## Sr2CoSbO6 (space group P-1)
r²SCAN+U results
heat of formation: -2.29 eV per atom

## Na3LiMo2O8 (space group P4332)
r²SCAN results
heat of formation: -2.25 eV per atom

## Lu2HfO5 (space group #44)
r²SCAN results
heat of formation: -3.78 eV per atom

## MgZrIr2Sb2 (space group I-42d)
r²SCAN results
heat of formation: -0.74 eV per atom

## KBaNiF7 (space group #11), without spin polarization
r²SCAN+U results
heat of formation: -2.75 eV per atom

## NiBe2 (space group I4/mmm)
GGA-PBE results
heat of formation: -0.32 eV per atom

## NbOF3 (space group #44)
r²SCAN+rVV10 results
heat of formation: -3.22 eV per atom

## Ba2CuO2At (space group #59)
r²SCAN+rVV10 results
heat of formation: -2.08 eV per atom

## RbMg(CO3)F (space group P-62m)
r²SCAN results
heat of formation: -2.45 eV per atom

## KBi2CuTe4 (space group #10)
r²SCAN results
heat of formation: -0.43 eV per atom

## perovskite KMgF3 (space group Pm-3m)
DFT-LDA results
heat of formation: -3.54 eV per atom

## CaY3H11 (space group #160)
r²SCAN results
heat of formation: -0.70 eV per atom